First-principles data

compound  symmetry  case  theory  remark  result
hexagonal La2Pd2GaAs  No. 187  -  PBEsol  -  mean atomic volume 22.1 A^3/atom
rhombohedral BiAlF6  No. 148  at 16 gigapascals  HSE06  -  a-axis lattice constant 4.755 Å; cell parameter along the c axis 13.52 Å; crystallographic density Dx 6.583 g/cm3; mean nearest-neighbour distance 1.824 Å; minimum first-shell coordination distance d_min of Bi 2.237 Å; maximum first-shell bond length around bismuth 2.237 Å
orthorhombic AgBSSe  No. 24  -  PBEsol  -  relative permittivity εr (electronic contribution, averaged over directions) 8.920; directionally averaged long-wavelength refractive index 2.987
hexagonal Mg3Pd2PtGa3  No. 189  -  PBEsol  -  K0 96 GPa
SrAs2Se4  P1  -  optB88-vdW  -  average electron effective mass 0.32 m_0
Hf2CS MAX phase  No. 194  -  PBEsol  -  ρph(300 K) in the ab plane 10.25 micro-ohm cm; phonon-limited electrical resistivity ρc at 300 K 17.85 micro-ohm cm; λe-ph 0.136; electronic MFP λe (T = 300 K) 25.12 nm
Mg2Cd2ZnTe5  R3m  -  r2SCAN  without LO-TO splitting  maximum zone-center phonon frequency (no LO-TO splitting) 279 cm-1
orthorhombic Ag3In  No. 25  -  PBEsol  doubtful: the cells may differ in a second way, such as a distortion that only some of them made, so their differences needn't come from the stated change  intrinsic resistivity at 300 K 5.3 micro-ohm cm
L21 TaCo2Al  -  (001) plane strained biaxially by -0.75%  HSE06  without LO-TO splitting  maximum zone-center phonon frequency (no LO-TO splitting) 325 cm-1
awaruite (Ni3Fe)  -  uniaxially strained by -1% along [110]  PBEsol  without LO-TO splitting  maximum zone-center phonon frequency (no LO-TO splitting) 295 cm-1
monoclinic K2ZnCdSTe2  No. 8  -  r2SCAN  -  E_form -0.98 eV atom⁻¹
rhombohedral TlBiSTe  No. 160  in the KBiSTe lattice  PBEsol  -  lowest ω_opt(Γ) (< 0 if imaginary) 39.29 cm-1